The (331) face of cubic ScMnCo2 (Fm-3m) was studied in DFT (r2SCAN), where its E_vac − E_F equals 3.70 eV.
As on Se's site in KTlSe2 (I4/mcm) was studied in r²SCAN, against HSE06's band edges, where its donor transition level below the conduction band minimum equals 0.73 eV, its energy of the defect's acceptor level (E_VBM = 0) equals 1.28 eV, its energy separation between the deepest defect level and the nearest band edge equals 0.73 eV, its peak position of the acceptor luminescence band equals 0.97 eV and its classical capture barrier height in the configuration coordinate diagram equals 0.75 eV.
Within DFT (r2SCAN), the (201) face of tetragonal Fe2MnSi (P4_2/mmc) is found to have an E_vac − E_F of 4.34 eV.
trigonal Cu3Sn2Sb2 (P-3m1) was studied in DFT (r2SCAN), where its enthalpy of formation equals 0.06 eV per atom.
Within DFT (r2SCAN), the (01-12) surface of TiTa4N5 (R-3m) is found to have a surface energy γ of 2.85 J m-2.
Within DFT (r2SCAN), the (010) face of orthorhombic HfFeSi2 (Pbam) is found to have an E_vac − E_F of 4.09 eV.
Within r²SCAN+rVV10, the (210) face of cubic Nb3Al2C (P4_132) is found to have an E_vac − E_F of 4.10 eV.
tetragonal Nb2S (P4/nmm) was studied in r²SCAN+rVV10, where its magnetic moment equals 0.00 μB per atom.
Within hybrid DFT (HSE06), CrTi3O8 (Cmmm) is found to have a largest local moment of 1.70 Bohr magnetons, a volume magnetization μ_0M of 0.00 T and an energy of the lowest non-ferromagnetic order relative to the ferromagnetic state of -2 meV per magnetic atom.
trigonal CsLi2Bi (P-3m1) was studied in r²SCAN+rVV10, where its mean surface energy of the equilibrium morphology equals 0.14 J m-2, its equilibrium morphology flatness equals 3.68, its elongation of the Wulff shape equals 1 and its formation energy of a 5 nm nanoparticle equals -0.497 eV per atom.
Cd5Sn3Ge2N10 (Pna21) was studied in the study of doping limits (r²SCAN, against HSE06's band edges), where its E_C − E_F at the n-type doping limit equals -1.78 eV and its p-type doping limit above the VBM equals 1.52 eV.
Within hybrid DFT (HSE06), monoclinic In15RhO24 (C2) is found to have a cell volume per atom of 12.9 Å³/atom.
tetragonal KAgSe (P4/nmm) was studied in r²SCAN+rVV10, where its enthalpy of formation equals -0.80 eV per atom.
Within r²SCAN+rVV10, tetragonal Zn2InTaN4 (I-42m) is found to have an enthalpy of formation of -0.58 eV per atom.
Within r²SCAN+rVV10, tetragonal LiTlI4 (I-4) is found to have a bulk modulus B_0 of 10 GPa.
The (12-1) surface of Tm3Al5O12 (Pm) was studied in DFT (r2SCAN), where its surface energy γ equals 1.53 J m-2.
Within DFT (r2SCAN), orthorhombic AgCu6O8 (Pmn2_1) is found to have a cell volume per atom of 11.2 Å³/atom.
hexagonal Re5CN2 (P6_3/mmc) was studied in DFT (r2SCAN), where its ρ_calc equals 18.26 g/cm³, its atomization energy per atom equals 6.83 eV per atom and its N(E_F) equals 0.328 per eV per atom.
monoclinic CuMg(OH)4 (C2/c) was studied in r²SCAN+U+rVV10, where its cell volume per atom equals 8.6 Å³/atom.
Within r²SCAN+rVV10, the (201) face of monoclinic MoRe16OsAs42 (Cm) is found to have a surface energy γ of 1.30 J m-2.
The (130) face of orthorhombic LuHf2ZrN5 (Cmc2_1) was studied in DFT (r2SCAN), where its surface energy γ equals 1.66 J m-2.
hexagonal thallium indium diselenide (P6_3/mmc) was studied in r²SCAN+rVV10, where its shear modulus equals 23 GPa and its Young's modulus equals 59 GPa.
Hf3Pb2C2 (R-3m) was studied in DFT (r2SCAN), where its ρ_calc equals 12.15 g/cm³, its atomization energy per atom equals 6.39 eV per atom and its N(E_F) equals 0.653 per eV per atom.
orthorhombic LiFeVO4 (Imma) was studied in r²SCAN+U, where its magnetic moment equals 0.00 μB per atom.
TiNi5Pt5ZnAl8 (I-4m2) was studied in DFT (PBEsol), where its ρ_calc equals 10.05 g/cm³, its E_compound − E_competing phases equals 45 meV atom⁻¹ and its N(E_F) equals 0.49 per eV per atom.
tetragonal PtAlSi (P4_2/mmc) was studied in DFT (r2SCAN), where its magnetic moment equals 0.00 μB per atom.
Within DFT (r2SCAN), hexagonal YAgO2 (P6_3/mmc) is found to have a magnetic moment of 0.00 μB per atom.
The (001) face of orthorhombic Mg2Ag3Ga (Cmmm) was studied in DFT (r2SCAN), where its E_vac − E_F equals 4.25 eV.
triclinic Sr16Mn8O29 (P1) was studied in r²SCAN+U, where its enthalpy of formation equals -2.77 eV per atom.
Within DFT (r2SCAN), HfZr2N3 (P-3m1) is found to have a magnetic moment of 0.00 μB per atom.
The (11-1) face of monoclinic NiPtSi2 (P2_1/m) (sites: 2) was studied in RPA, on RPBE's structures, where its hydrogen adsorption energy in the random phase approximation equals -0.43 eV.
Within DFT (r2SCAN), the (10-2) face of monoclinic KBa3MgTa3N8 (P2_1/c) is found to have an ionization potential (IP) of 2.72 eV.